Task: estimate the SevenNet-0 (machine-learned potential) result for Na2IrO3 (C2/m) (+1.2% uniaxial strain along [010]).
Answer: total energy per atom referenced to zero strain 0.572 meV atom⁻¹ and σ_uniaxial (tensile > 0) 1.291 GPa

Task: estimate the PBEsol result for LaY (P6̄m2) (biaxially strained by +3.6% in the (0001) plane, cell otherwise fixed) (remark: doubtful).
Answer: total energy per atom referenced to zero strain 19.75 meV atom⁻¹

Q: What does rigid-ion Morse (force field) give for ScAlO₃ (C2/m) (biaxially strained by -2.25% in the (001) plane, cell otherwise fixed)?
A: The total energy per atom referenced to zero strain is 17.06 meV atom⁻¹ and the avg. in-plane stress (+ = tension) is -12.37 GPa.

Q: What does PBE give for a free-standing 2D crystal of PbO (ΔL/L0 = +6% along the in-plane direction orthogonal to a shortest lattice vector, other dimensions clamped)?
A: The total energy per atom referenced to zero strain is 10.73 meV atom⁻¹ and the uniaxial membrane stress (negative in compression) is 1.321 N/m.

Q: What does PET-OMat-S (machine-learned potential) give for Hf₂Zr₂CN₃ (R3m) (+1% uniaxial deformation along [0001])?
A: The total energy per atom referenced to zero strain is 1.174 meV atom⁻¹ and the σ_uniaxial (tensile > 0) is 3.106 GPa.

Q: What does PBEsol give for GeSi3C4 (P3m1) (-0.5% biaxial strain in the (0001) plane)?
A: The total energy per atom referenced to zero strain is 1.055 meV atom⁻¹ and the avg. in-plane stress (+ = tension) is -2.919 GPa.

Q: What does PET-OMAD-S (machine-learned potential) give for Cs₂AgBiBr₆ (P4/mmm) (+3% uniaxial deformation along [100])?
A: The total energy per atom referenced to zero strain is 4.149 meV atom⁻¹ and the σ_uniaxial (tensile > 0) is 1.173 GPa.

Q: What does Stillinger-Weber (force field) give for zinc-blende CdTe (F-43m) (-2% biaxial strain in the (001) plane)?
A: The total energy per atom referenced to zero strain is 5.525 meV atom⁻¹ and the avg. in-plane stress (+ = tension) is -1.326 GPa.

Task: estimate the MACE-MPA-0 (machine-learned potential) result for Cd₆Se₅Te (R3) (-2% uniaxial deformation along [0001]).
Answer: total energy per atom referenced to zero strain 2.051 meV atom⁻¹ and σ_uniaxial (tensile > 0) -1.039 GPa

Task: estimate the MACE-MPA-0 (machine-learned potential) result for a free-standing 2D crystal of ZrSnTe₄ (biaxial in-plane strain ε = -1%).
Answer: total energy per atom referenced to zero strain 1.389 meV atom⁻¹ and mean normal membrane stress (tension positive) -0.448 N/m

Task: estimate the PBE result for BaPbZr2O6 (Pmm2) (+3% biaxial strain in the (001) plane, other dimensions held).
Answer: total energy per atom referenced to zero strain 23.82 meV atom⁻¹ and avg. in-plane stress (+ = tension) 8.160 GPa

Q: What does PBEsol give for a free-standing 2D crystal of Ge₂SbAlS₅ (biaxial in-plane strain ε = +0.8%)?
A: The total energy per atom referenced to zero strain is 0.895 meV atom⁻¹ and the mean normal membrane stress (tension positive) is 1.601 N/m.